{"compound": "LaMo6Se8", "space_group": "R-3", "method": "DFT (r2SCAN)", "crystal elongation from the Wulff construction": 1.21, "Wulff shape flatness": 1, "Wulff area fraction of the main facet family [%]": 45, "mean surface energy of the equilibrium morphology [J/m^2]": 0.52, "5 nm particle formation energy [eV/atom]": -0.805, "sphericity (Wulff construction)": 0.93}
{"compound": "Nb4Rh17Te4", "space_group": "Cm", "method": "DFT (r2SCAN)", "average volume per atom [Å³ per atom]": 17}
{"compound": "Pa4N5Te3(001) surface", "space_group": "P4/nmm", "method": "DFT (r2SCAN)", "work function Φ [eV]": 6.0}
{"compound": "LiInO2", "space_group": "R-3m", "system": "H at an interstitial site (H_{i})", "method": "the study of a defect (r²SCAN, against HSE06's band edges)", "ΔHf of the defect at EF = E_VBM + Eg/2 in its most favorable growth limit [eV]": -0.20}
{"compound": "ordered Ba0.75Sr0.25O", "space_group": "Pm-3m", "method": "DFT (r2SCAN)", "shear modulus [GPa]": 41, "Young's modulus of elasticity [GPa]": 105}
{"compound": "ScZr2As", "space_group": "P4_2/n", "method": "DFT (r2SCAN)", "ΔHf [eV/atom]": -0.8}
{"compound": "NaLaGd6Zr2N10", "space_group": "P-6m2", "method": "DFT (r2SCAN)", "remark": "the magnetic order is undecided", "magnetic moment per atom [μ_B/atom]": 2.1}
{"compound": "Zn3RuI8", "space_group": "P63mc", "system": "Li on Zn's site", "method": "r²SCAN+rVV10, against HSE06's band edges", "EA − EV [eV]": 0.79, "deepest defect level measured from the nearest band edge [eV]": 0.79, "peak position of the acceptor luminescence band [eV]": 1.57, "classical barrier for nonradiative carrier capture [eV]": 3.74}
{"compound": "Ge3N4", "space_group": "P31c", "method": "r²SCAN+rVV10", "magnetic moment per atom [μ_B/atom]": 0.0}
{"compound": "InAlSe3(010) surface", "space_group": "Cc", "method": "DFT (r2SCAN)", "surface energy [J/m^2]": 0.4}
{"compound": "SrTh(BO3)2", "space_group": "Pmn2_1", "method": "hybrid DFT (HSE06)", "ΔHf [eV/atom]": -3.1}
{"compound": "CaGe2S2", "space_group": "P-3m1", "method": "the study of doping limits (r²SCAN, against HSE06's band edges)", "p-type doping limit above the VBM [eV]": -0.75, "n-type doping limit (E_CBM − EF) [eV]": -1.08}
{"compound": "Cu4MgBeSi2Te8", "space_group": "P-4", "method": "r²SCAN+rVV10", "magnetic moment per atom [μ_B/atom]": 0.0}
{"compound": "Dion–Jacobson layered perovskite CsBa2Ta3O10", "method": "DFT (r2SCAN)", "mean surface energy of the equilibrium morphology [J/m^2]": 0.52, "Wulff area fraction of the main facet family [%]": 64, "Wulff shape flatness": 3.46, "crystal elongation from the Wulff construction": 1, "sphericity (Wulff construction)": 0.71, "5 nm particle formation energy [eV/atom]": -3.085}
{"compound": "LaSi", "space_group": "Cmcm", "method": "DFT (r2SCAN)", "volumetric mass density [g/cm3]": 5.37, "energy above the convex hull of competing phases [meV atom⁻¹]": -33, "cohesive energy [eV/atom]": 5.11, "total DOS at the Fermi energy [per eV per atom]": 0.72, "measured": "LaSi (orthorhombic, Pnma): density = 5.386 g/cm³ (X-ray density)"}
{"compound": "Ti3Mo2Tc2(10-17) surface", "space_group": "R-3m", "method": "DFT (r2SCAN)", "surface energy [J/m^2]": 2.7}
{"compound": "SrZr4N6", "space_group": "Cmcm", "method": "hybrid DFT (HSE06)", "calculated energy band gap [eV]": 1.4}
{"compound": "Sr2PdHO2(112) surface", "space_group": "Immm", "method": "r²SCAN+rVV10", "surface energy [J/m^2]": 0.9}
{"compound": "Tutton's salt K2Zn(SO4)2·6H2O", "method": "an optimally tuned hybrid with spin-orbit coupling", "calculated energy band gap [eV]": 9.3}
{"compound": "NaTi2W7Si18N36", "space_group": "P-6m2", "method": "DFT (r2SCAN)", "magnetic moment per atom [μ_B/atom]": 0.0}
{"compound": "SrZr3C2N2", "space_group": "R-3m", "method": "DFT (r2SCAN)", "K0 [GPa]": 192}
{"compound": "Ni6NbMo2SbO17", "space_group": "R3", "method": "r²SCAN+U+rVV10", "remark": "the magnetic order is undecided", "largest local moment [Bohr magnetons]": 1.71, "spontaneous magnetization [T]": 0.15, "magnetic energy difference ΔE = E_other − EFM (lowest-energy other order) [meV per magnetic atom]": -7}
{"compound": "IrSb2", "space_group": "Pa-3", "method": "r²SCAN+rVV10", "volumetric mass density [g/cm3]": 10.92, "energy above the convex hull of competing phases [meV atom⁻¹]": 155, "cohesive energy [eV/atom]": 4.67, "total DOS at the Fermi energy [per eV per atom]": 0.83, "measured": "IrSb2 (P21/c): density = 10.98 g/cm³ (300 K)"}
{"compound": "Sn3VMo3SbO16", "space_group": "Cmm2", "method": "DFT (r2SCAN)", "volumetric mass density [g/cm3]": 6.44, "energy above the convex hull of competing phases [meV atom⁻¹]": 58, "cohesive energy [eV/atom]": 5.27, "total DOS at the Fermi energy [per eV per atom]": 0.05}